Calculated properties

| formula | symmetry | method | a [Å] | length of lattice vector c [Å] | experiment |
|---|---|---|---|---|---|
| PdPb2 | I4/mcm | r2SCAN+rVV10 | 6.885 | 5.862 | a = 6.835, c = 5.821 Å (Fe2B type) |